DFT results

At the r2SCAN meta-GGA level, Ta<sub>4</sub>NbC<sub>4</sub> (I4/m) shows a D(E<sub>F</sub>) with spin-orbit interaction of 0.34 per eV per atom and an atomization energy per atom with SOC of 8.13 eV/atom.

At the r²SCAN with HSE06 band edges level, a selenium antisite on the sulfur site in Ag<sub>2</sub>Al<sub>2</sub>Se<sub>3</sub>S (C2) (in the growth regime where the defect forms most readily) shows a formation energy at the VBM for charge state +2 of 0.61 eV, a formation energy at the VBM for charge state +1 of 0.15 eV and a formation energy at the VBM for charge state 0 of -0.03 eV.

According to r²SCAN+rVV10, a neutral arsenic vacancy in wurtzite indium arsenide (As-rich chemical potentials) has an energy of formation of 2.70 eV.

According to r2SCAN meta-GGA, substitutional carbon on the oxygen site in α-quartz silica (P3<sub>2</sub>21) has a metastable transition level ε(1+/2+) measured from the VBM of 1.33 eV and a metastable transition level ε(0/1+) measured from the VBM of 0.66 eV.